DFT results

Calculations on the aqueous SiH$_3$-SnH$_3$ + HF reaction (Si–Sn cleavage, SiGeSn cluster model) (3 further explicit waters, etchant at 1 mol/L, associative path) with ωB97M-V/C-PCM//B3LYP-D4 (remark: this method missed its lab check; the change with temperature is unreliable; rough, as its top isn't a saddle) yield a common logarithm of the transition-state theory (TST) rate per bond per second in 1 molar etchant at 80 °C of -1.4.

With PBEsol ΔSCF on r²SCAN+rVV10 geometries, we obtain for an Al atom (bonded to 3 C, and to N of the surface) of intact adsorbed AlMe3 on bare AlN(10-10) (coverage 1.08 per nm²) (remark: not checked against measurements; at best metastable, as a reacted form is lower) an Al 2p3/2 binding energy shift relative to Al bonded to 3 C in gas-phase trimethylaluminum of -1.60 eV.

With transition-state theory on r²SCAN+rVV10, we obtain for the reaction [C2H3O2]* + Zr(NMe2)4 → NMe2* + [C2H3O2]Zr(NMe2)3* (Zr(NMe2)4 = tetrakis(dimethylamido)zirconium) at a full inhibitor layer of acetic acid (bound by AcOH → C2H3O2* + ½ H2; 5.6 per nm²), less one molecule per cell, on pristine (100) surface of TiN (1.78 nm² cell, gas at 10 Pa) (remark: not checked against measurements; from a constrained structure, not a true saddle; the top may be a constrained point on the way into the layer; with estimated vibrations) a decadic logarithm of the reverse reaction rate constant, k in s⁻¹, at 250 °C of 12.4.

Calculations on the removal of one surface atom as GaBr3(g) on rearranged form of bare β-Ga2O3(010), after replacing 2.9 O per nm² by 2 Br each (1.37 nm² cell) with r²SCAN+rVV10 (remark: not checked against measurements; a rebuilt layer, which a real surface needn't reach; an upper bound) yield a minimum removal energy over the sites sampled, any ligands coming from the surface of 3.86 eV.

Calculations on Mg at an Ta site in a-Cu$_{50}$Ta$_{50}$ (mean over sites) with RPBE on r²SCAN geometries (remark: not checked against measurements; a learned potential made the glass; only 2 sites gave a value) yield an E$_{sub}$ (vs. bulk Mg and bulk Ta) of 0.65 eV.

Calculations on the gas-phase reaction Al(CH3O)I2 → AlHI2 + HCHO with ωB97M(2)//PBE0-D3(BJ) (remark: not checked against measurements) yield a Δ$_r$H(298 K) of 213.4 kJ mol⁻¹.

Calculations on CCH$_2$CH$_2$C* + O* → CCH$_2$CHC* + OH* on Ru(0001) with rev-vdW-DF2 yield a breaking C-H bond distance at the TS of 1.42 Å, a d$_{TS}$(H-O), forming bond of 1.33 Å, a magnitude of the imaginary frequency at the transition state in the rigid-slab approximation of 1551 1/cm, a net Bader charge of the adsorbate at the transition state of -1.52 e and a ΔZPE‡ (forward) of -0.15 eV.

Calculations on the gas-phase reaction Te(OEt)2 + H2O → Te(OH)(OEt) + EtOH with ωB97M(2)//PBE0-D3(BJ) (remark: not checked against measurements) yield a ΔH$_{rxn}$ at 298 K of 13.6 kJ mol⁻¹.

Calculations on interstitial C at the (131) twin boundary in C54 TiSi2 (one solute atom per 0.73 nm², with a the shortest axis and c the longest) with PBEsol (remark: not checked against measurements) yield a segregation energy at the most stable site, relative to an interstitial site in bulk TiSi$_2$ (negative = favourable) of -1.21 eV.

Calculations on the gas-phase dissociative ionization e⁻ + Rh(EtCp)(C2H4)2 → Rh(EtCp)(C2H4) + C2H4⁺ + 2 e⁻ with r²SCAN-D4//ωB97X-D3(BJ) (remark: not checked against measurements) yield an E$_{th}$ (thermochemical, 0 K) of 11.96 eV.

With r²SCAN+rVV10, we obtain for a free-standing (011) slab of polar orthorhombic (Pca21) Hf$_{0.5}$Zr$_{0.5}$O$_2$ with 8 cation layers (polar axis c, Hf and Zr in alternate planes, with 2 H2O taken up on each face per 37 Å² cell) (remark: this method missed its lab check; includes the effect of the field from its faces' net charge; it may have no barrier to the lower form; rough, as the bare film leaves this phase; only metastable) a reaction energy per H$_2$O taken up by the bare film (negative if exothermic) of -1.360 eV.

Calculations on Y/Nb co-substituted HfO$_2$ (monoclinic, P21/c) with cation fractions of 6.25% and 6.25%, respectively (clamped to the polar phase's (001) plane at +2% biaxial strain, in its own lowest orientation, one quasi-random Hf28Y2Nb2O64 cell) with r²SCAN+rVV10 yield a Bader charge of Y (average) of 2.24 e, a Bader charge of Hf (average) of 2.72 e, a Bader charge of Nb (average) of 2.88 e and a Bader charge of O (average) of -1.35 e.